Computed values

compound, space group, system, measured, method, remark, work function [eV]
Co4Ga3Al, P4/mmm, "(110) surface, 4.0 Å film", -, r²SCAN, doubtful, 4.52
(010) Ag2Al surface, Cm, 8.7-Å-thick slab, -, r²SCAN, -, 4.25
(110) W5Mo3 surface, P4/mmm, 8.9-Å-thick slab, -, HSE06, -, 4.87
(100) CaCo2Sb2 surface, I4/mmm, 8.5-Å-thick slab, -, optPBE-vdW, -, 4.42
BaZn2Si2, I4/mmm, "(100) surface, 6.7 Å film", -, PBEsol+D3, -, 3.63
CoSe2, -, "slab model of the (001) surface, ≈10-Å-thick layer", -, PBEsol, -, 5.21
(10-10) Y2ZrZn3 surface, P-3m1, 12.6-Å-thick slab, -, HISS, -, 3.13
ZrCd, P4/nmm, "(110) surface, 4.3 Å film", -, r²SCAN, -, 3.69
(100) NiZrP2 surface, P4/nmm, 7.2-Å-thick slab, -, PBEsol, -, 4.54
Rh2In3, -, "(0001) film, about 11 Å thick, with Al for the outermost In", -, HSE06, -, 4.57
AuCu3In, Imma, "(001) surface, 12.7 Å film", -, r²SCAN+SOC, -, 4.27
(100) CaIr2GaSi surface, P4/nmm, 8.2-Å-thick slab, -, r²SCAN+SOC, -, 4.15
NbSeTe, R3m, "2D sheet, 2 ML", -, MS-B86bl, doubtful, 5.23
(101) TaCu surface, P4/nmm, 10.4-Å-thick slab, -, vdW-DF3-opt1, -, 4.76
(001) ScNb2O6 surface, P2_1/c, 8.5-Å-thick slab, -, PBEsol, -, 4.43
InGa2V3C3Ge3, -, sheet, -, r²SCAN, doubtful, 4.05
CoO8Cl2, -, "Se substituting for Cl in a sheet, 1 of 6 replaced", -, r²SCAN, doubtful, 7.71
(11-20) Hf4ZnInC2 surface, P-6m2, 6.5-Å-thick slab, -, PBEsol, -, 3.35
CoPt2Ni, -, "slab model of the (100) surface, ~9 Å slab cut parallel to {110} of the tetragonal parent structure, with Sn occupying the outermost Pt sites", -, HSE06, doubtful, 4.54
Mg3Hf3Zr, P63/m, "(0001) surface, 12.3 Å film", -, PBEsol, -, 4.09
(100) CaScTaIr2 surface, I-4m2, 8.7-Å-thick slab, -, r²SCAN, -, 3.46
(100) V4Pd surface, Fmmm, 9.2-Å-thick slab, -, WC, -, 3.55
La5PAs4, Immm, "(100) surface, 6.5 Å film", -, PBEsol, -, 3.34
Pd4As, P-421c, "(001) surface, 5.7 Å film", -, HSE06, -, 4.70
(110) CaRhN surface, P4/mmm, 12.6-Å-thick slab, -, r²SCAN, doubtful, 3.49
(100) Ti8In surface, I4/mmm, 17.7-Å-thick slab, -, N12, -, 3.01
(010) Y3Pt2PdIn2Sn surface, Amm2, 19.9-Å-thick slab, -, r²SCAN, -, 3.54
CrPdP, -, "slab model of the (10-10) surface, ≈11-Å-thick layer", -, r²SCAN, -, 4.38
(100) CaMg2Cu4 surface, I4/mcm, 7.7-Å-thick slab, -, HISS, -, 3.85
(10-10) AuNiBi2 surface, P-3m1, 3.8-Å-thick slab, -, HSEsol+SOC, doubtful, 4.35
(100) Pt2PdB surface, Cmcm, 5.1-Å-thick slab, -, PBEsol, -, 5.19
(10-10) HfN surface, P6_3/mmc, 10.8-Å-thick slab, HfN (Fm-3m): work function 3.7 eV, HISS, -, 3.96